According to PBE, the ZnGeN₂(11-20) surface (space group P3m1) (slab thickness = 4.8 Å) has an electron affinity of 5.15 eV. At the PBE level, the B₃N₂As(100) surface (space group Imm2) (slab thickness = 7.1 Å) shows an electron affinity of 4.25 eV. At the LDA level, a two-dimensional (2D) nanosheet of MoSeTe (space group Cm) (1L nanosheet) shows an electron affinity of 3.92 eV. According to rSCAN, the Zn₂STe(11-20) surface (space group P3m1) (slab thickness = 8.1 Å) has an electron affinity of 3.30 eV.